Calculated properties

Within PBEsol ΔSCF on r2SCAN+rVV10 geometries, a C atom (in C2H6N; bonded to 3 H and N; one of 2 alike) of reacted Sn(NMe2)4 (split into C6H18FN3Sn (with F from the slab, with no bond to the surface) and C2H6N (on Si)) on Si(100)-(2×1) with two F atoms per dimer, one at each end (adsorbed at an areal density of 0.85/nm²) (remark: not checked against measurements; other products may be lower) is found to have a C 1s core-level shift (CLS) referenced to C with 3 H and one N as bonded neighbors in the isolated Sn(NMe2)4 molecule of 0.12 eV.
Within HSE06 ΔSCF on r2SCAN+rVV10 geometries, a C atom (in C7H12NOZr; bonded to 3 H and N; one of 2 alike) of the adsorbed product of the step O-Zr(C5H5)(NMe2)2* + H2O → O-Zr(C5H5)(NMe2)(OH)* + HNMe2 (earlier: ZrCp(NMe2)3 binds at O-H and loses NMe2 as HNMe2) on (101) face of alpha-cristobalite SiO<sub>2</sub> carrying 4.9 hydroxyls per square nanometre as single silanols (adsorbed at an areal density of 0.61/nm²) (remark: not checked against measurements; the product may have lower forms) is found to have a C 1s core-level shift relative to C bonded to 3 H and N in gas-phase ZrCp(NMe2)3 of 0.28 eV.
Within RPBE ΔSCF on r2SCAN+rVV10 geometries, a C atom (bonded to O and 2 C, and to W of the surface; one of 2 alike) of intact adsorbed hexafluoroacetylacetone (enol) on bare W(110) surface (adsorbed at an areal density of 0.88/nm²) (remark: not checked against measurements) is found to have a core-level C 1s binding-energy shift (relative to C bonded to O and 2 C in gaseous Hhfac, a mean over 2 such atoms, after adding the adsorbate-free surface's work function) of -3.80 eV.
A C atom (in C8H24N4Ta; bonded to 3 H and N; one of 8 alike) of the adsorbed product of the step O-H* + Ta(NMe2)5 → O-Ta(NMe2)4* + HNMe2 on hydroxylated anatase TiO<sub>2</sub>(001) surface (4.7 terminal OH/nm²) (adsorbed at an areal density of 0.78/nm²) was studied in PBEsol ΔSCF on r2SCAN+rVV10 geometries (remark: not checked against measurements; the real surface's full reconstruction is left out; the product may have lower forms), where its C 1s CLS relative to the C bound to 3 H and N in gas-phase PDMAT equals 0.58 eV.